First-principles data

crystal & symmetry & method & hole eff. mass (directional harmonic avg.) [m_e] \\
\hline
Ca$_{2}$Zn$_{3}$Se$_{4}$Te & R3m & DFT-PBEsol & 0.734 \\
BeZnGe$_{2}$N$_{4}$ & I$\bar{4}$ & BEEF-vdW & 0.503 \\